- SrCd$_2$As$_2$ (space group P$\bar{3}$m1, trigonal), neutral Cd vacancy (V$_\text{Cd}$), biaxially strained by +1.2% in the (0001) plane (ordered-cell indices), supercell of 30 atoms, chemical potentials of the pure elements: PBE+D4 (remark: doubtful: it includes the strain energy of another functional's geometry) formation energy E$_f$ 1.98 eV
- Mo$_2$GaC MAX phase (space group P6$_3$/mmc, hexagonal), neutral C vacancy (V$_\text{C}$), 32 atoms per supercell, pure elements as reference: LDA (remark: doubtful: it includes the strain energy of another functional's geometry) formation energy E$_f$ 0.40 eV
- Mo$_4$S$_5$Te$_3$ (space group P3m1, trigonal), neutral Te vacancy (V$_\text{Te}$) (site 1 of 3), 36 atoms per supercell, pure elements as reference: PET-OMat-S+D3(BJ) (machine-learned potential) formation energy E$_f$ 2.10 eV
- CaF2-type NiSi$_2$, neutral Si vacancy (V$_\text{Si}$), supercell of 24 atoms, under silicon-rich conditions: GGA-PBE formation energy E$_f$ 0.85 eV
- PbCdSeTe (space group R3m), neutral Pb vacancy, 28-atom cell, from the pure elements: LDA (remark: doubtful: it includes the strain energy of another functional's geometry) formation energy E$_f$ 1.87 eV
- Sn3CGe2 (space group P3m1), neutral Sn vacancy (next to 1 C), 24-atom cell, from the pure elements: GGA-PBEsol formation energy E$_f$ 1.80 eV
- LiGe$_2$N$_3$ (space group Cmc2$_1$, orthorhombic), neutral Li self-interstitial (Li$_\text{i}$), 36 atoms per supercell, pure elements as reference: SevenNet-l3i5 (machine-learned potential) formation energy E$_f$ 0.60 eV
- Hf$_3$P$_2$ (space group Pnma, orthorhombic), neutral Hf vacancy (V$_\text{Hf}$) (site 1 of 3), supercell of 40 atoms, under hafnium-rich conditions: MACE-MPA-0 (machine-learned potential) formation energy E$_f$ 2.58 eV
- LaYO3 (space group P3m1), neutral Y-on-La antisite, 30-atom cell, from the pure elements: GGA-PBE formation energy E$_f$ -0.34 eV
- Ga$_3$Al$_2$P$_4$As (space group Imm2, orthorhombic), neutral Ga vacancy (V$_\text{Ga}$) (next to 2 As and 2 P), 30 atoms per supercell, pure elements as reference: optB88-vdW (remark: doubtful: it includes the strain energy of another functional's geometry) formation energy E$_f$ 3.55 eV
- lautite (CuAsS), neutral As vacancy (V$_\text{As}$), 24 atoms per supercell, pure elements as reference: optB88-vdW (remark: doubtful: it includes the strain energy of another functional's geometry) formation energy E$_f$ 0.88 eV
- GaTe, neutral antisite Te on the Ga sublattice (Te$_\text{Ga}$) in a sheet, supercell of 36 atoms, under tellurium-rich conditions: PBE+D4 (remark: doubtful: it includes the strain energy of another functional's geometry) formation energy E$_f$ 1.92 eV
- SnC (space group P6$_3$mc, hexagonal), neutral C vacancy (V$_\text{C}$) (site 2 of 2), supercell of 32 atoms, under carbon-rich conditions: PET-OMat-S (machine-learned potential) formation energy E$_f$ 0.19 eV
- ScAlN$_2$ (space group P3m1, trigonal), neutral N vacancy (V$_\text{N}$) (next to 3 Al and 1 Sc), 36 atoms per supercell, pure elements as reference: GGA-PBE formation energy E$_f$ 4.55 eV
- Ba$_2$HgZnO$_4$ (space group P4/mmm, tetragonal), neutral O vacancy (V$_\text{O}$) (6-fold site), biaxially strained by +2% in the (001) plane (ordered-cell indices), supercell of 32 atoms, chemical potentials of the pure elements: GGA-PBE formation energy E$_f$ 3.24 eV
- InAlO$_3$ (space group R3c, rhombohedral), neutral antisite In on the Al sublattice (In$_\text{Al}$), 40 atoms per supercell, pure elements as reference: GGA-PBE (remark: doubtful) formation energy E$_f$ 4.41 eV
- RbF (space group P63/mmc), neutral Rb vacancy, 32-atom cell, F-rich: GGA-PBE formation energy E$_f$ 0.18 eV
- AlB$_5$As$_6$ (space group Pm, monoclinic), neutral As vacancy (V$_\text{As}$) (site 4 of 6), 24 atoms per supercell, pure elements as reference: r²SCAN (remark: doubtful: it includes the strain energy of another functional's geometry) formation energy E$_f$ 2.39 eV
- SnSi$_2$O$_6$ (space group C2, monoclinic), neutral antisite Si on the Sn sublattice (Si$_\text{Sn}$), 36 atoms per supercell, pure elements as reference: PET-OMAD-S (machine-learned potential) formation energy E$_f$ -4.33 eV
- CdHg$_3$Te$_4$ (space group P$\bar{4}$3m, cubic), neutral Te vacancy (V$_\text{Te}$), 32 atoms per supercell, pure elements as reference: r²SCAN (remark: doubtful) formation energy E$_f$ 2.22 eV
- TiTaC (space group Imma, orthorhombic), neutral Ta self-interstitial (Ta$_\text{i}$), 24 atoms per supercell, pure elements as reference: GGA-PBEsol formation energy E$_f$ 8.05 eV
- alpha-Ge$_3$N$_4$, neutral N vacancy (V$_\text{N}$) (site 3 of 4), supercell of 28 atoms, under germanium-rich conditions: BLYP (remark: doubtful: it includes the strain energy of another functional's geometry) formation energy E$_f$ 2.17 eV
- In$_3$AsSb$_2$ (space group Cm, monoclinic), neutral As vacancy (V$_\text{As}$), biaxially strained by +2.25% in the (001) plane, supercell of 30 atoms, pure-element chemical potentials: PET-MAD-S 1.6 (machine-learned potential) formation energy E$_f$ 2.52 eV
- Sn$_2$SSe$_3$ (space group P3m1, trigonal), neutral antisite Se on the Sn sublattice (Se$_\text{Sn}$) (next to 6 Se), 24 atoms per supercell, pure elements as reference: PBE+D3(BJ) formation energy E$_f$ 1.53 eV